Computed values

According to DFT-HSE06, the Zn_Ti defect in antiferrodistortive strontium titanate (total magnetic moment 0 μB for q = 0 and 1 μB for q = -1) (remark: one charge is never the lowest (negative U); depends on the cell's size; may include a distortion of the host itself) has a (0/−1) defect level above the top of the valence band of 1.23 eV and a (0/−1) defect level below the bottom of the conduction band of 2.13 eV. According to PBEsol on HSE06 geometries, the Al_Si–Ti_Hf center in hafnium silicate (HfSiO₄) in I4₁/amd, tetragonal (charge 0, spin 1/2, about Cs symmetry, nucleus: Hf with 8 O at 2.10 to 2.41 Å, 2.41 Å from the atom with the most spin) (remark: the isotropic part lacks core polarization) has an isotropic component of the ¹⁷⁷Hf hyperfine tensor of -6.96 MHz and a dipolar ¹⁷⁷Hf hyperfine coupling constant T (A∥ = a_iso + 2T) of -0.32 MHz. According to DFT-r2SCAN, one impact of a neutral 25 eV Kr atom on dimerized Si(100) (2×1) with a single Cl chemisorbed on every dimer atom (normal incidence at 0 K, aimed 0.1 Å off the highest Si, the path missing an Cl 1.9 Å above the top by 0.75 Å and a top-level Si by 0.10 Å) (remark: not checked against measurements; one trajectory, not a mean) has an E(relaxed slab) + E(departed species at rest) − E(initial slab) − E(free projectile) of 5.13 eV. According to rev-vdW-DF2, an ordered monolayer of the carboxylic acid C11H5F17O2 (R-COOH → RCOO* + H*, R = 1H,1H,2H,2H-perfluorodecyl, H* on a surface anion) on bare rutile TiO2(110) (3.49 molecules per nm², 2 per cell) (remark: this kind of calculation missed its lab check; sensitive to the slab's thickness; such tilts were far too large; protons moved, so the layer isn't quite the equation's product) has an average angle between the molecular tails and the surface normal of 20.5 degrees. According to HSE06 on r2SCAN geometries, an O atom (bonded to 2 In and 2 Zn; 3.18 Å from the defect) at an O vacancy holding two H (charge +2; as one H on metal and a hydroxyl; the missing O was bonded to 1 In and 2 Zn; nearest metals Zn at 1.9 Å, Zn at 2.0 Å, In at 2.2 Å, Zn at 2.7 Å and Zn at 3.1 Å) in amorphous In-Ga-Zn oxide (In:Ga:Zn = 5:1:6) (remark: such values missed their lab check; a learned potential made the glass) has a nuclear quadrupole coupling constant C_Q of ¹⁷O of 1.96 MHz. At the rev-vdW-DF2 level, the band of the Si-O stretch of OH bonded to Si (mixed with the motion of the slab's own bonds; bend of OH bonded to Si; the higher in wavenumber of 2 such; 2 modes per cell) at the reacting site after the step O-HfBr3* + H2O → O-HfBr2(OH)* + HBr (earlier: HfBr4 binds at O-H and loses Br as HBr) on hydroxylated α-cristobalite SiO₂(101) (single silanols, 4.9 OH/nm²) (lateral cell size 1.6 nm²) (remark: not checked against measurements; the product may have lower forms) shows an out-of-plane IR intensity per cell of 3.7 km/mol. At the transition-state theory on rev-vdW-DF2//r2SCAN+rVV10 level, the etch step (*Ge)2Ge(OH)2 + HF(g) → (*Ge)GeF(OH)2 + *GeH (HF breaking the Ge-Ge back bond; once the site has reacted with 1 H2O) on H-covered Ge(111) with one adatom bound to each topmost Ge (periodic slab with a lateral area of 1.25 nm²) (remark: r2SCAN+rVV10 missed its lab check on barriers; a higher saddle may lie on the way) shows a log10 of the forward rate per vacant site (s⁻¹) from the gas at a reactant partial pressure of 1 Torr and 25 °C of -14.7, a log10 of the forward rate per vacant site (s⁻¹) from the gas at a reactant partial pressure of 1 Torr and 250 °C of -7.3, a log10 of the forward rate per vacant site (s⁻¹) from the gas at a reactant partial pressure of 1 Torr and 600 °C of -3.3, a log10 of the elementary-step rate constant in s⁻¹ from the adsorbed state at T = 25 °C of -13.5, a log10 of the elementary-step rate constant in s⁻¹ from the adsorbed state at T = 250 °C of -2.1 and a log10 of the elementary-step rate constant in s⁻¹ from the adsorbed state at T = 600 °C of 4.0. According to HSE06 on r2SCAN geometries, a Zn atom (bonded to 4 O; 3.61 Å from the defect) at an O vacancy with one H 2.4 Å away (charge -1; as H on metal; the missing O was bonded to 2 In, 1 Ga and 1 Zn; the metals nearest to the vacant site are In at 1.7 Å, Ga at 1.9 Å, Zn at 2.3 Å, In at 2.6 Å and Zn at 3.4 Å) in amorphous In-Ga-Zn oxide (In:Ga:Zn = 1:3:6) (remark: such values missed their lab check; a learned potential made the glass; it may ionize in a larger cell; metals trap two of the electrons, and in HSE06 such forms are almost never as stable as charge +1) has a ⁶⁷Zn quadrupole coupling constant (C_Q) of -27.5 MHz. At the ωB97X-D3(BJ) level, gaseous Te(NH2)(NHtBu)⁺ (doublet, cation of: amido(tert-butylamido)tellurium) (remark: the ion is at best metastable) shows a zero point energy (ZPE) of 4.479 eV. According to r2SCAN on HSE06 geometries, La on Hf's site next to interstitial H in HfZrO4 in Pc (polar orthorhombic phase, Hf and Zr in alternate (001) planes, charge -1, spin 1/2, about C1 symmetry, nucleus: O with 1 Hf at 2.10 Å, 2 Zr at 2.12 to 2.20 Å and 1 La at 2.50 Å, 2.2 Å from the atom with the most spin) (remark: this charge is never the stable one) has a quadrupolar coupling constant χ of oxygen-17 of 1.86 MHz and a N↑ − N↓ in the atom's Voronoi cell of 0.053 electrons. According to HSE06 (partly with r2SCAN force constants) + T-matrix, the Be_Al defect in α-alumina (charge state +3, Be relaxed off-center) (remark: not checked against measurements; the defect's scattering is probably a little low; a charged defect's resonance can depend on the cell's size) has a f_res,min from the phonon scattering phase shifts, sharp or broad resonance of 4.8 THz. At the PBE0-D3(BJ)/SMD//B3LYP-D4 level, the aqueous-phase oxidation of Si(GeH₃)(OH)F-GeH₃ (a cluster representing SiGe) at the Si-Ge bond by the HO₂⁻ ion (+3 explicit H₂O, c(etchant) = 1 mol/L, stepwise oxidation, alternative to the most favorable path found) (remark: this method missed its lab check; rough, as a constrained structure stands in for a saddle; ωB97M-V's barriers for Ge and SiGe are far above those from measured etch rates) shows a Gibbs free energy of activation ΔG‡ at 25 °C for the greatest climb from the reactants or any previously reached minimum of 45.3 kJ mol⁻¹.